At the GGA-PBEsol level, the dirhodium phosphide(111) surface in Fm-3m (12.7 Å film) shows a workfunction of 4.7 eV.